NiCu intermetallic [Pm-3m, cubic], (110) slab, slab thickness = 10.0 Å
functional: PBE
surface energy γ: 1.76 J/m²

CdHgZn2S4 (cadmium mercury zinc sulfide) [P3m1, trigonal], neutral vacant Zn site (VZn) (site 2 of 2), supercell of 32 atoms
functional: PBEsol
theoretical largest spacing between adjacent energy levels near the Fermi level: 0.868 eV
theoretical HOMO-LUMO gap: 0.000 eV